formula, case, functional, remark, "log10 of the equilibrium fractional coverage by the intact molecule, ignoring reactions (250 °C)"
amorphous Si3N4 with 4.3 NH2 and 4.3 NH per nm², "tetrakis(dimethylamido)hafnium adsorbed on a full inhibitor layer of benzotriazole (bound by benzotriazole + NH2* → C6H4N3* + NH3; 3.4 per nm²), 1.16 nm² cell, gas at 10 Pa", transition-state theory on ωB97M-V//r2SCAN+rVV10, not checked against measurements; one patch of a glass that a learned potential made; the slab has a lower form; with estimated vibrations, -7.9
amorphous SiO2 with 4.1 OH/nm², "Mo(CO)6 adsorbed on a full inhibitor layer of pivalic acid (bound by tBuCOOH + OH* → C5H9O2* + H2O; 2.8 per nm²), less one molecule per cell,, 1.45 nm² cell, gas at 10 Pa", transition-state theory on ωB97M-V//r2SCAN+rVV10, not checked against measurements; one patch of a glass that a learned potential made; the slab has a lower form; with estimated vibrations, -6.4